optB88-vdW predicts that Na7Co2O6 (C2/c, monoclinic) has an E_f of -1.5 eV/atom.

HSE06 hybrid DFT gives iridarsenite (IrAs2) an E_f of -0.7 eV/atom.

Measurements on MgCu2 (Fd-3m) find a formation enthalpy of -35.1 kJ/mol (cubic, 298 K). HSE06+D3 predicts that MgCu2 Laves phase has an E_f of -0.1 eV/atom.

revPBE+D3 gives Re2P (Pnma, orthorhombic) an E_f of -0.4 eV/atom.

vdW-DF-cx predicts that NaCl-type YbTe has an E_f of -1.6 eV/atom.

revPBE predicts that CaTaO2N (Pmc21, orthorhombic) has an E_f of -2.2 eV/atom.

When NaH3Se2O6 (P21/c) is measured, the formation enthalpy is -1316.6 kJ/mol (single crystal, 298.15 K, solution/reaction calorimetry). r2SCAN+rVV10 predicts that NaH3Se2O6 (P21/c, monoclinic) has an E_f of -1.1 eV/atom.

In the lab, KH3Se2O6 (Pbcn) shows a formation enthalpy of -1329.1 kJ/mol (polycrystal, 298.15 K, solution calorimetry). HSE06 hybrid DFT gives KH3Se2O6 (Pbcn, orthorhombic) an E_f of -1.0 eV/atom.